First-principles data

Crystal & Symmetry & Method & Result & measured \\
\hline
Ir₅SbSc₂ & Pbam, No. 55 & r2SCAN & absorptive part of the interband relative permittivity at 0.5 eV 43; absorptive part of the interband relative permittivity at 0.75 eV 44; absorptive part of the interband relative permittivity at 1 eV 34; absorptive part of the interband relative permittivity at 1.25 eV 30; absorptive part of the interband relative permittivity at 1.5 eV 31; absorptive part of the interband relative permittivity at 2 eV 33 & - \\
NdOF & Pnma & r2SCAN & K/G 2.70; speed of sound (longitudinal) 5.21 km s⁻¹; transverse acoustic velocity 2.60 km s⁻¹; mean sound velocity v_m 2.91 km s⁻¹; θ_D 361 K; κ_L,min 1.0 W m⁻¹ K⁻¹ & - \\
CuPt₆Rh₂ & C2/m, No. 12 & r2SCAN & electronic density of states N(E_F) with SO coupling 1.19 per eV per atom; spin-orbit-corrected cohesive energy E_coh 5.08 eV per atom & - \\
Al₂AuIr₂NiTi₂ & P4̄m2, No. 115 & r2SCAN & reflectance at 450 nm 50 %; reflectance at 550 nm 50 %; reflectance at 633 nm 55 %; reflectance at 650 nm 56 % & - \\
Ag₅Au₄ & I4/mmm, No. 139 & r2SCAN & computed electronic band gap 0.00 eV & - \\
Sr2InMoO6 & P21/c & r2SCAN+U & mean Mo spin magnetic moment including the spin polarization it induces 1 μ_B & - \\
Br₅ClCs₂Np & I4mm, No. 107 & r2SCAN+rVV10 & convex hull distance ΔE_hull 3 meV per atom; cohesive energy (E_coh) 3.70 eV per atom; mass density 4.80 g/cm3; ΔH_f (incl. SOC) -2.010 eV per atom & - \\
Fe2O3 & Ia-3 & r2SCAN+U & dE_g/dP -2.3 meV/GPa; computed volume deformation potential of the band gap a_V 0.47 eV; computed slope of the minimum direct gap vs. ln(V/V_0) 0.35 eV; logarithmic derivative of the magnetic moment with respect to volume 0.12; bulk modulus 202 GPa & Fe2O3 (hematite, R-3c): bulk modulus = 206.6 GPa (298 K, adiabatic) \\
AgBa₆I₃Se₂ & C2/m, No. 12 & r2SCAN+rVV10 & number of electrons in occupied 4d states per Ag atom 9.9; centroid of the occupied Ag 4d PDOS (E_F = 0) -4.96 eV; number of electrons in occupied 5p states per Ba atom 6.0; centroid of the occupied Ba 5p PDOS (E_F = 0) -14.81 eV; number of electrons in occupied 4p states per Se atom 5.4; centroid of the occupied Se 4p PDOS (E_F = 0) -3.73 eV & - \\
Al₂TiV & I4/mmm, No. 139 & r2SCAN & resistivity × MFP, worst axis 16.3 ×10⁻¹⁶ Ω m²; spin polarization of the current 6 % & - \\
CaGaO₅Ta & C2/c, No. 15 & r2SCAN & valence-band separation E_v1 − E_v2 0.10 eV & - \\
Tl2BiSbS4 & Imma & r2SCAN+rVV10 & Sb NQCC (absolute value) 20.3 MHz; Sb NQR frequency ν_NQR (highest line) 6.10 MHz & - \\
C₁₇H₁₈O₃ & P1̄, No. 2 & r2SCAN+rVV10 & DOS effective mass m_d* of the conduction band 8.3 m_0; effective density of states in the conduction band at 300 K 6e+20 cm⁻³; ΔE to next CB 0.15 eV; effective mass of a hole (m*_h) 7.9 m_0; hole DOS effective mass 6.2 m_0; effective valence band density of states (300 K) 3.9e+20 cm⁻³ & - \\
F₇Rb₃Te & P4/mbm, No. 127 & r2SCAN & mean Bader atomic volume of rubidium 26.8 Å^3; mean Bader atomic volume of tellurium 13.0 Å^3; mean Bader atomic volume of fluorine 17.1 Å^3 & - \\
C10H6N4O4 & P21/c & r2SCAN+rVV10 shifted to the HSE06 gap & RI at 589 nm (34° from the c axis) 1.70; index of refraction for b-polarized light (589 nm) 1.93; index of refraction at 38° to the a-axis for a wavelength of 589 nm 2.23 & - \\
O₃PdSe & P2₁/m, No. 11 & r2SCAN+rVV10 & number of electrons in occupied 4d states per Pd atom 8.5; VBM-referenced center of mass of the occupied Pd 4d partial DOS -1.95 eV; number of electrons in occupied 4p states per Se atom 2.1; VBM-referenced center of mass of the occupied Se 4p partial DOS -5.93 eV; number of electrons in occupied 2p states per O atom 4.7; VBM-referenced center of mass of the occupied O 2p partial DOS -4.33 eV & - \\
AuLaS₂ & P2₁/m, No. 11 & r2SCAN+rVV10 & 44 component of the elastic stiffness tensor in Voigt notation 6.0 GPa; 55 component of the elastic stiffness tensor in Voigt notation 28.1 GPa; 66 component of the elastic stiffness tensor in Voigt notation 14.8 GPa; 15 component of the elastic stiffness tensor in Voigt notation 12.7 GPa; 25 component of the elastic stiffness tensor in Voigt notation 13.4 GPa; 35 component of the elastic stiffness tensor in Voigt notation 16.3 GPa & - \\
Co₂LaSi₄ & Pnma, No. 62 & r2SCAN & mean Bader atomic volume of lanthanum 20.3 Å^3; mean Bader atomic volume of cobalt 13.7 Å^3; mean Bader atomic volume of silicon 14.2 Å^3 & - \\
Al₄Ge₂RuSc₂ & I4/mmm, No. 139 & r2SCAN & number of electrons in occupied 4s states per Ge atom 1.4; centroid of the occupied Ge 4s PDOS (E_F = 0) -8.74 eV; number of electrons in occupied 4p states per Ge atom 3.2; centroid of the occupied Ge 4p PDOS (E_F = 0) -2.96 eV & - \\
CaCs₂H₆Ru & P3̄m1, No. 164 & r2SCAN & effective mass of electrons 0.62 m_0 & - \\
Si₆V₂W & C222, No. 21 & r2SCAN & bulk elastic modulus 201 GPa & - \\
B₃O₉Rb₃Y₂ & Pna2₁, No. 33 & r2SCAN & number of electrons in occupied 2p states per O atom 5.0; VBM-referenced center of mass of the occupied O 2p partial DOS -2.27 eV & - \\
FeHfMn & Imma, No. 74 & r2SCAN & absorptive part of the interband relative permittivity at 0.5 eV 54; absorptive part of the interband relative permittivity at 0.75 eV 49; absorptive part of the interband relative permittivity at 1 eV 30; absorptive part of the interband relative permittivity at 1.25 eV 28; absorptive part of the interband relative permittivity at 1.5 eV 26; absorptive part of the interband relative permittivity at 2 eV 30 & - \\
Co₆Ga₅Nb & Cmmm, No. 65 & r2SCAN & atomic volume 12.2 Å³/atom & - \\